{"formula": "an adlayer of atomic P on Mo/N-terminated β-Mo2N(001)", "case": "1.08 nm² cell", "xc": "r2SCAN+rVV10//rev-vdW-DF2", "remark": "not checked against measurements", "average formation energy per adsorbate with respect to PH₃ and H₂ gases, 18.5 adsorbates/nm² [eV]": -0.61}
{"formula": "the gas-phase dissociative electron attachment e⁻ + SnCl2I → SnClI + Cl⁻", "xc": "r2SCAN-D4//ωB97X-D3(BJ)", "remark": "not checked against measurements", "thermochemical threshold at 0 K [eV]": -1.41}
{"formula": "Si_S defect in a free-standing 1T-HfS₂ monolayer", "xc": "rev-vdW-DF2", "remark": "such values missed their lab check", "E(0/2+) - E_VBM [eV]": 0.96, "E_CBM - E(0/2+) [eV]": 0.26, "ε(+2/0) − E_vac [eV]": -5.56}
{"formula": "3C-SiC", "case": "Ti at an interstitial site (Tiᵢ), charge +4, no free-carrier scattering, 1e20 defects/cm³", "xc": "PBEsol (partly with r2SCAN force constants) + T-matrix and Boltzmann transport", "remark": "the same calculation in r2SCAN missed its lab check on dopants that give free carriers; the defect's scattering is probably a little low; may not be converged in the phonon mesh; from a small supercell, whose images affect the defect strongly", "κ_lat at 300 K with defect-induced IFC changes alone (defect mass set to zero) [W/mK]": 254}
{"formula": "S substituting for Mo at the coincidence interface of tetragonal MoSi2(110) with N-terminated wurtzite AlN(000-1)", "case": "substituting for Mo 1.2 Å from the interface plane, one solute atom per 0.71 nm², matched at 4:9 surface cells, rotated by 0.1°, AlN strained by -2.8% and -3.1%", "xc": "DFT (r2SCAN)", "remark": "not checked against measurements; an idealized interface, with no sites tried inside the AlN", "segregation energy from substitutional solution in the MoSi₂ bulk (negative when the solute is bound) [eV]": -2.88}
{"formula": "reaction Ru(EtCp)2* + H* → Ru(EtCp)* + EtCpH* on Ru(0001) precovered with 5.0 H per nm²", "case": "1.59 nm² cell, EtCpH: 1-ethylcyclopentadiene", "xc": "harmonic transition-state theory on RPBE//rev-vdW-DF2", "remark": "the search may have missed a lower arrangement of the layer; only an estimate, as no saddle converged; may be too fast, as any rise to the separated fragments isn't counted", "log10(kf/s⁻¹) at 200 °C, per site at unit coverages": -10.5, "log10(kf/s⁻¹) at 300 °C, per site at unit coverages": -6.5, "log10(kf/s⁻¹) at 400 °C, per site at unit coverages": -3.7}
{"formula": "cubic SrTiO3", "sg": "Pm-3m", "case": "As on Sr's site", "xc": "DD-RSH-CAM + a hydrogenic model with r2SCAN's band mass", "E(0/1+) - E_VBM [eV]": 4.27, "E_CBM - E(0/1+) [eV]": 0.00}
{"formula": "HfO₂ (hafnium oxide)", "sg": "Pca2₁", "case": "B-on-O substitution (B(O)), on the 4a site with 3 Hf + 1 O neighbours at a mean 2.21 Å", "xc": "hybrid DFT (HSE06)", "r_min(B–Hf), charge state q = -3 [Å]": 2.11, "B dopant offset from the lattice site at q = -3 [Å]": 0.39}
{"formula": "OH-terminated amorphous SiO₂ (4.1 OH/nm²)", "case": "reaction O-H* + SiH2(NEt2)2 → O-SiH2(NEt2)* + HNEt2 (first ligand exchange), 1.45 nm² cell", "xc": "r2SCAN+rVV10", "remark": "one patch of a glass that a learned potential made", "d(Si-O) of the new bond, product [Å]": 1.68, "d(H-O) of the new bond, product [Å]": 0.97}
{"formula": "otherwise clean Si(001)-2×1", "case": "reaction H* + H* → H2(g) (recombinative desorption) at neighbouring atoms of two dimers in one row (Si-H and Si-H), 2.36 nm² cell", "xc": "HSE06-D3(BJ)//r2SCAN+rVV10", "remark": "not checked against measurements; a bare dimer is flat rather than buckled in some state; the reference surface relaxed to a lower form", "overall reaction energy, products separated [eV]": 1.86, "ΔE(ads. products), pre-desorption reaction energy [eV]": 2.10}
{"formula": "cubic BAs", "sg": "F4̄3m", "case": "Mg at an interstitial site (Mgᵢ), charge +2, no free-carrier scattering", "xc": "PBEsol (partly with r2SCAN force constants) + T-matrix and Boltzmann transport", "remark": "the same calculation in r2SCAN missed its lab check on dopants that give free carriers; from a small supercell, whose images affect the defect strongly", "concentration of defects at which the phonon thermal conductivity at 300 K falls by 10% [per cm³]": 4.9e+17, "concentration of defects at which the phonon thermal conductivity at 300 K falls by 50% [per cm³]": 5.7e+18}
{"formula": "Ir(CH₂CHCH₂)₂(CH₂CHCH) adsorbed on the Ir (211) facet", "xc": "rev-vdW-DF2", "remark": "this method missed its lab check; some starts fell apart, so it may be short-lived", "formation energy E_f with respect to solid iridium and gaseous CH₄ and H₂ [eV]": 5.20}
{"formula": "decomposition CHNH₂* → CHNH* + H* over Si-terminated IrSi(011), indexed with b < a < c", "xc": "harmonic transition-state theory on optB88-vdW//rev-vdW-DF2", "remark": "the same calculation in rev-vdW-DF2 missed its lab check on barriers", "lg(k_fwd/s⁻¹) at 200 °C": 4.8, "lg(k_fwd/s⁻¹) at 300 °C": 6.3, "lg(k_fwd/s⁻¹) at 400 °C": 7.3, "300 °C reverse rate constant per site at unit coverages, log10(k/s⁻¹)": 1.7}
{"formula": "the aqueous oxidation of the Si-Ge bond of Si(GeH3)(OH)2-GeH3 (a cluster model of SiGe) by ClO⁻", "case": "3 further explicit waters, etchant at 1 mol/L, multistep oxidation", "xc": "ωB97M-V/C-PCM//B3LYP-D4", "remark": "this method missed its lab check", "ΔGRC relative to isolated reactants (T = 25 °C) [kJ/mol]": 10.9, "Gibbs free energy of the intermediate (adduct) relative to the separated reactants at 25 °C [kJ/mol]": 25.1, "Gibbs energy of the second transition state relative to the separated reactants (Ge-O forms, Si-Ge breaks and O-Cl breaks, 25 °C) [kJ/mol]": 38.5, "Gibbs free energy of the product complex relative to the separated reactants at 25 °C [kJ/mol]": -447.8}
{"formula": "interstitial carbon close to the interface of SiO₂ with the (11̄00) face of 4H-SiC", "case": "0.1 Å into the amorphous SiO2 from interface 1, bonded to 1 C + 1 O + 1 Si at charge +2, bonded to 1 C + 3 Si at charge -2", "xc": "hybrid DFT (HSE06)", "remark": "one site in one model; a metastable level; this method missed its lab check; includes rebonding", "ε_vert(+2 → +1) − E_VBM of 4H-SiC [eV]": 2.37, "lattice relaxation energy following the vertical +2 → +1 transition [eV]": 1.35, "ε_vert(+1 → +2) − E_VBM of 4H-SiC [eV]": -0.18, "lattice relaxation energy following the vertical +1 → +2 transition [eV]": 1.20, "ΔQ (+2/+1) [amu^½ Å]": 9.3}
{"formula": "gas-phase reaction Ti(OSiMe3)4 → Ti(OSiMe3)3 + OSiMe3", "xc": "PBE0-D3(BJ)", "R(Ti-O_LG) in the reactant, LG = leaving group [Å]": 1.796, "total Wiberg-Mayer bond index to the leaving ligand": 0.95, "relaxed force constant of the bond that breaks [N/m]": 368, "atoms-in-molecules (AIM) charge on the leaving ligand in the reactant [e]": -0.59, "electronic dissociation energy to frozen fragments [kJ/mol]": 521}